Simulation summary

Compound  Space group  Theory  Result
LiInNb3Cl9  P-1  r²SCAN  average net Bader charge per Li atom 0.91 e; average net Bader charge per In atom 0.85 e; average net Bader charge per Nb atom 1.39 e; average net Bader charge per Cl atom -0.66 e
ordered TlSn0.5Ge0.5Br3  P2_1/c  r2SCAN+rVV10  average net Bader charge per Tl atom 0.71 e; average net Bader charge per Sn atom 1.19 e; average net Bader charge per Ge atom 1.01 e; average net Bader charge per Br atom -0.60 e
Sr3Ni4Ge4  Immm  r²SCAN  average net Bader charge per Sr atom 1.37 e; average net Bader charge per Ni atom -0.42 e; average net Bader charge per Ge atom -0.61 e
La3MgIn2  P4/mmm  r²SCAN  average net Bader charge per La atom 1.07 e; average net Bader charge per Mg atom -0.54 e; average net Bader charge per In atom -1.34 e
La2ZnP  Cmcm  r2SCAN+rVV10  average net Bader charge per La atom 1.45 e; average net Bader charge per Zn atom -1.10 e; average net Bader charge per P atom -1.81 e
Ca2Pd4As3P  P-4m2  r²SCAN  average net Bader charge per Ca atom 1.46 e; average net Bader charge per Pd atom -0.38 e; average net Bader charge per As atom -0.33 e; average net Bader charge per P atom -0.40 e
CaMg30NbO32  P4/mmm  r²SCAN  average net Bader charge per Ca atom 1.46 e; average net Bader charge per Mg atom 1.74 e; average net Bader charge per Nb atom 1.41 e; average net Bader charge per O atom -1.72 e
C6H20FeN14O8  P-1  r2SCAN+rVV10  average net Bader charge per Fe atom 1.56 e; average net Bader charge per C atom 1.22 e; average net Bader charge per O atom -1.28 e; average net Bader charge per N atom -0.69 e; average net Bader charge per H atom 0.55 e
MnInIBr4  C2/m  r2SCAN+U+rVV10  average net Bader charge per Mn atom 1.25 e; average net Bader charge per In atom 1.45 e; average net Bader charge per I atom -0.53 e; average net Bader charge per Br atom -0.54 e
MgZrPd2Ag2In2  P-4m2  r²SCAN  average net Bader charge per Mg atom 1.60 e; average net Bader charge per Zr atom 1.63 e; average net Bader charge per Pd atom -1.12 e; average net Bader charge per Ag atom -0.68 e; average net Bader charge per In atom 0.18 e
Lu2O2ICl  C2/m  r2SCAN+rVV10  average net Bader charge per Lu atom 2.14 e; average net Bader charge per O atom -1.42 e; average net Bader charge per I atom -0.69 e; average net Bader charge per Cl atom -0.76 e
Sc2Pt9In  P4/mmm  r²SCAN  average net Bader charge per Sc atom 1.72 e; average net Bader charge per Pt atom -0.51 e; average net Bader charge per In atom 1.12 e